Computed values

With DFT (PBEsol), we obtain for a neutral H interstitial in ilmenite-type MnGeO3 (space group R-3) (40-atom cell) a total magnetization of the cell of 0.927 μB and a largest atomic spin magnetic moment of 4.391 μB.
With DFT (PBEsol), we obtain for neutral $\mathrm{Va_{Sb}}$ in cubic AlSb (32-atom host supercell) (remark: doubtful) a total magnetization of the cell of 0.001 μB and a largest atomic spin magnetic moment of 0.000 μB.
With r2SCAN meta-GGA, we obtain for neutral $\mathrm{N_{i}}$ in AlGa$_4$InN$_6$ (space group Cm) (36-atom host supercell) a total magnetization of the cell of 1 μB and a largest atomic spin magnetic moment of 0.255 μB.
Calculations on $\mathrm{Sb_{Pb}}$ in B1 PbTe (12.5% Sb-doped) with r2SCAN meta-GGA (remark: doubtful: the moment doesn't fit the electron count, so bands are partly filled on this k-mesh) yield a total magnetization of the cell of 0.773 μB and a largest atomic spin magnetic moment of 0.181 μB.